According to HSE06 ΔSCF on r2SCAN+rVV10 geometries, a C atom (in C11H24N3Zr; bonded to 3 H and N; C-N 1.47 Å; one of 4 alike) of reacted ZrCp(NMe2)3 (turned into C11H24N3Zr (with H from the slab, on O)) on OH-terminated amorphous SiO₂ (4.1 OH nm⁻²) (areal coverage of 0.69 per square nanometer) (remark: its lab check passed, but had no case like this; one small patch, and a learned potential made the glass; the surface is metastable, as it has a lower form; other products may be lower) has a C 1s binding energy (referenced to the vacuum level of the adsorbate-free surface, calibrated to one measured line) of 290.79 eV.
According to RPBE ΔSCF on r2SCAN+rVV10 geometries, a C atom (bonded to H and 2 C, and to 3 W of the surface) of intact adsorbed Ru(EtCp)2 on bare W(110) (coverage 0.88 per nm²) (remark: its lab check passed, but had no case like this; partly dissociated, with a bond stretched by over 18%) has a C 1s core-electron binding energy (CEBE) from EF on a scale anchored to one measured line of 284.72 eV.
According to RPBE ΔSCF on r2SCAN+rVV10 geometries, a C atom (bonded to 3 H and C; 4.5 Å above the adsorbate-free surface's top heavy atom) of intact adsorbed acetylacetone (enol) on Ru(0001) with one hcp-bound O atom per four top-layer Ru atoms (2×2 periodicity) (areal coverage of 0.99 per square nanometer) (remark: its lab check passed, but had no case like this; the hole is probably overscreened in this small cell; a charge-transfer final state, so the main line may lie higher) has a C 1s core-electron binding energy (CEBE) from EF on a scale anchored to one measured line of 285.96 eV.
According to RPBE ΔSCF on r2SCAN+rVV10 geometries, a C atom (in CH3; bonded to 3 H, and to 3 Co of the surface) of reacted AlMe2Cl (split into CH3Al (on Co), CH3 (on Co) and Cl (on Co)) on clean (0001) surface of cobalt (areal coverage of 1.19 per square nanometer) (remark: its lab check passed, but had no case like this; other products may be lower) has a C 1s core-electron binding energy (CEBE) from EF on a scale anchored to one measured line of 283.89 eV.